Computed values

According to DFT (r2SCAN), Zr2Rh3Si (R-3m) has an incompressibility of 205 GPa.